Simulation summary

| Formula | Space group | Functional | Reflection dip wavelength λ<sub>dip</sub> [nm] | Reflectivity at the dip [%] |
|---|---|---|---|---|
| yttrium magnesium palladium arsenide YMgPd<sub>2</sub>As<sub>2</sub> | P6<sub>3</sub>/mmc, #194 | r2SCAN meta-GGA | 510 | 34 |